{"compound": "amorphous TiO2 with 4.1 OH per nm²", "system": "bis(ethylbenzene)molybdenum adsorbed, 1.46 nm² cell", "method": "transition-state theory on optB88-vdW//r²SCAN+rVV10", "remark": "not checked against measurements; an electron probably moves on adsorption; one patch of a glass that a learned potential made; the adsorbed molecule is an ion", "Arrhenius desorption activation energy of the intact molecule at 250 °C [eV]": 1.80, "log10(k_des/s⁻¹) for molecular desorption at 150 °C": -3.0, "log10(k_des/s⁻¹) for molecular desorption at 250 °C": 1.1, "log10(k_des/s⁻¹) for molecular desorption at 350 °C": 3.9, "log10(k_des/s⁻¹) for molecular desorption at 450 °C": 5.9}
{"compound": "a-SiO2 with an OH site density of 4.1 sites/nm²", "system": "MoF6 adsorbed on a full inhibitor layer of butylphosphonic acid (bound by BuPO3H2 + OH* → PC4H10O3* + H2O; 3.4 per nm²), less one molecule per cell,, 1.45 nm² supercell", "method": "transition-state theory on optB88-vdW//r²SCAN+rVV10", "remark": "not checked against measurements; one patch of a glass that a learned potential made; the slab has a lower form; with estimated vibrations", "Arrhenius desorption activation energy of the intact molecule at 400 °C [eV]": 1.04, "log10(k_des/s⁻¹) for molecular desorption at 250 °C": 8.0, "log10(k_des/s⁻¹) for molecular desorption at 400 °C": 10.3, "log10(k_des/s⁻¹) for molecular desorption at 550 °C": 11.7}
{"compound": "a-Si3N4 surface bearing 4.3 NH2 groups and 4.3 NH groups per nm²", "system": "Si3H8 adsorbed, 1.16 nm² supercell", "method": "transition-state theory on ωB97M-V//r²SCAN+rVV10", "remark": "not checked against measurements; one patch of a glass that a learned potential made; the slab has a lower form", "Arrhenius desorption activation energy of the intact molecule at 250 °C [eV]": 0.59, "log10(k_des/s⁻¹) for molecular desorption at 150 °C": 10.0, "log10(k_des/s⁻¹) for molecular desorption at 250 °C": 11.4, "log10(k_des/s⁻¹) for molecular desorption at 350 °C": 12.3, "log10(k_des/s⁻¹) for molecular desorption at 450 °C": 12.9}
{"compound": "clean W(110)", "system": "(diisopropylamino)silane adsorbed on a full inhibitor layer of (dimethylamino)trimethylsilane (bound by SiMe3(NMe2) → SiC5H14N* + ½ H2; 2.0 per nm²), 1.48 nm² supercell", "method": "transition-state theory on r²SCAN+rVV10", "remark": "not checked against measurements; the inhibitors move aside, over an unknown barrier; with estimated vibrations", "Arrhenius desorption activation energy of the intact molecule at 250 °C [eV]": 1.28, "log10 of the frequency factor for molecular desorption in s⁻¹ at 250 °C": 18.7, "log10(k_des/s⁻¹) for molecular desorption at 150 °C": 3.5, "log10(k_des/s⁻¹) for molecular desorption at 250 °C": 6.4, "log10(k_des/s⁻¹) for molecular desorption at 350 °C": 8.4}
{"compound": "amorphous Al2O3 with 7.2 OH per nm²", "system": "MoO2Cl2 adsorbed on a full inhibitor layer of methanesulfonic acid (bound by MeSO3H + OH* → CH3SO3* + H2O; 3.6 per nm²), 1.11 nm² cell", "method": "transition-state theory on HSE06-D3(BJ)//r²SCAN+rVV10", "remark": "not checked against measurements; one patch of a glass that a learned potential made; the slab has a lower form; with estimated vibrations", "Arrhenius desorption activation energy of the intact molecule at 400 °C [eV]": 0.89, "log10(k_des/s⁻¹) for molecular desorption at 250 °C": 8.7, "log10(k_des/s⁻¹) for molecular desorption at 400 °C": 10.6, "log10(k_des/s⁻¹) for molecular desorption at 550 °C": 11.8}
{"compound": "clean Mo(110)", "system": "MoOCl4 adsorbed on a full inhibitor layer of acetylacetone (enol) (bound by Hacac → C5H7O2* + ½ H2; 3.3 per nm²), 1.54 nm² supercell", "method": "transition-state theory on r²SCAN+rVV10", "remark": "not checked against measurements; each molecule is taken to wait as the bound ion; the adsorbed precursor is ionized, so this holds only at about one per cell; with estimated vibrations", "Arrhenius desorption activation energy of the intact molecule at 400 °C [eV]": 1.97, "log10 of the frequency factor for molecular desorption in s⁻¹ at 400 °C": 16.6, "log10(k_des/s⁻¹) for molecular desorption at 250 °C": -2.4, "log10(k_des/s⁻¹) for molecular desorption at 400 °C": 1.8, "log10(k_des/s⁻¹) for molecular desorption at 550 °C": 4.5}
{"compound": "clean Cu(111)", "system": "methoxo(methyl)bis(methylcyclopentadienyl)hafnium adsorbed on a full inhibitor layer of pyridine (bound by pyridine → C5H4N* + ½ H2; 4.7 per nm²), 1.48 nm² supercell", "method": "transition-state theory on r²SCAN+rVV10", "remark": "not checked against measurements; with estimated vibrations", "Arrhenius desorption activation energy of the intact molecule at 250 °C [eV]": 0.60, "log10 of the frequency factor for molecular desorption in s⁻¹ at 250 °C": 18.8, "log10(k_des/s⁻¹) for molecular desorption at 150 °C": 11.6, "log10(k_des/s⁻¹) for molecular desorption at 250 °C": 13.0}
{"compound": "hydroxylated m-ZrO2(-111), bridging OH coverage 4.5 nm⁻²", "system": "tricarbonyl(trimethylenemethane)ruthenium adsorbed on a full inhibitor layer of bis(dimethylamino)dimethylsilane (bound by SiMe2(NMe2)2 + H* → SiC4H12N* + C2H7N; 2.3 per nm²), less one molecule per cell,, 1.33 nm² supercell", "method": "transition-state theory on optB88-vdW//r²SCAN+rVV10", "remark": "not checked against measurements; with estimated vibrations", "Arrhenius desorption activation energy of the intact molecule at 250 °C [eV]": 1.08, "log10(k_des/s⁻¹) for molecular desorption at 150 °C": 4.3, "log10(k_des/s⁻¹) for molecular desorption at 250 °C": 6.8, "log10(k_des/s⁻¹) for molecular desorption at 350 °C": 8.5}
{"compound": "a-HfO2 with an OH site density of 6.7 sites/nm²", "system": "(benzene)(1,3-cyclohexadiene)ruthenium adsorbed, 1.19 nm² supercell", "method": "transition-state theory on rev-vdW-DF2//r²SCAN+rVV10", "remark": "not checked against measurements; one patch of a glass that a learned potential made", "Arrhenius desorption activation energy of the intact molecule at 250 °C [eV]": 0.90, "log10(k_des/s⁻¹) for molecular desorption at 150 °C": 6.9, "log10(k_des/s⁻¹) for molecular desorption at 250 °C": 9.0, "log10(k_des/s⁻¹) for molecular desorption at 350 °C": 10.4, "log10(k_des/s⁻¹) for molecular desorption at 450 °C": 11.4}
{"compound": "clean Ru(0001)", "system": "MoO2Cl2 adsorbed on a full inhibitor layer of butanethiol (bound by BuSH → C4H9S* + ½ H2; 5.7 per nm²), 1.57 nm² supercell", "method": "transition-state theory on optB88-vdW//r²SCAN+rVV10", "remark": "not checked against measurements; it binds more strongly between the inhibitors; rates may be too high at low temperature; with estimated vibrations", "Arrhenius desorption activation energy of the intact molecule at 400 °C [eV]": 0.61, "log10(k_des/s⁻¹) for molecular desorption at 250 °C": 10.5, "log10(k_des/s⁻¹) for molecular desorption at 400 °C": 11.9, "log10(k_des/s⁻¹) for molecular desorption at 550 °C": 12.7}
{"compound": "amorphous MoO3 slab with a surface OH density of 4.1 per nm², modeling the native oxide on molybdenum", "system": "ethanol adsorbed, 1.46 nm² supercell", "method": "transition-state theory on r²SCAN+rVV10", "remark": "not checked against measurements; one patch of a glass that a learned potential made", "Arrhenius desorption activation energy of the intact molecule at 250 °C [eV]": 1.05, "log10 of the frequency factor for molecular desorption in s⁻¹ at 250 °C": 17.1, "log10(k_des/s⁻¹) for molecular desorption at 150 °C": 4.5, "log10(k_des/s⁻¹) for molecular desorption at 250 °C": 6.9, "log10(k_des/s⁻¹) for molecular desorption at 350 °C": 8.5, "log10(k_des/s⁻¹) for molecular desorption at 450 °C": 9.7}
{"compound": "hydroxylated wz-ZnO(0001) slab with a bridging OH surface density of 5.6 nm⁻²", "system": "aniline adsorbed, 1.08 nm² supercell", "method": "transition-state theory on optB88-vdW//r²SCAN+rVV10", "remark": "not checked against measurements; includes a rearrangement of the surface; the polar slab has an unscreened field", "Arrhenius desorption activation energy of the intact molecule at 250 °C [eV]": 1.46, "log10(k_des/s⁻¹) for molecular desorption at 150 °C": 1.0, "log10(k_des/s⁻¹) for molecular desorption at 250 °C": 4.4, "log10(k_des/s⁻¹) for molecular desorption at 350 °C": 6.6, "log10(k_des/s⁻¹) for molecular desorption at 450 °C": 8.2}